Calculated properties

Crystal & Symmetry & Method & Remark & Result \\
\hline
monoclinic K$_{3}$Bi$_{2}$(AsO$_{4}$)$_{3}$(31$\bar{2}$) surface & C2/c, No. 15 & r2SCAN & - & surface energy per unit area 0.52 J m⁻² \\
tetragonal MgInGaTe$_{4}$(102) surface & I$\bar{4}$, No. 82 & r2SCAN+rVV10 & - & surface energy per unit area 0.52 J m⁻² \\
Rb6K12Tm5AuV12O48 & C2/m & HSE06 & 4f levels left out & theoretical band gap E$_{g}$ 2.82 eV \\
hexagonal FeGa(10$\bar{1}$1) surface & P6/mmm, No. 191 & r2SCAN & - & workfunction 4.08 eV \\
monoclinic SrSn$_{3}$Nb$_{8}$O$_{24}$ & C2, No. 5 & r2SCAN & - & bulk modulus B 110 GPa \\
monoclinic Ag$_{4}$ZrO$_{5}$ & C2/m, No. 12 & r2SCAN & - & E$_{f}$ -1.16 eV per atom \\
orthorhombic CuZn$_{2}$Ta$_{2}$N$_{5}$(100) surface & Cmc2$_{1}$, No. 36 & r2SCAN & - & surface energy per unit area 1.10 J m⁻² \\
monoclinic ordered Cd$_{0.5}$Zn$_{0.5}$In$_{2}$Se$_{2}$S$_{2}$ & Pm, No. 6 & r2SCAN+rVV10 & - & E$_{f}$ -0.75 eV per atom \\